When N on Si's site next to interstitial H in diamond cubic Si (Fd-3m) (charge 0, C3v symmetry, local vibrational mode: the 2nd highest of 3, 2-fold degenerate) is calculated with DFT-r2SCAN, the harmonic vibrational wavenumber is 672 cm^-1, the harmonic vibrational frequency (64-site supercell, single k-point) is 677 cm^-1 and the harmonic frequency ω with nitrogen-15 substituted for the defect's nitrogen-14 atom is 654 cm^-1. We ran DFT-r2SCAN on the Ge-H pair (Ge_Si–H_i) in alpha-quartz SiO2 (P3221) (charge +1, C1 symmetry, local vibrational mode: the 2nd highest of 2, a bend or wag of H across its bond to O) (remark: less sure, as it changed much in a smaller cell; may lie within the host's longitudinal optical band) and found that its harmonic vibrational wavenumber is 1283 cm^-1 and its harmonic vibrational frequency with ¹⁸O substituted for ¹⁶O at an O site 0.99 Å from the defect H atom is 1277 cm^-1.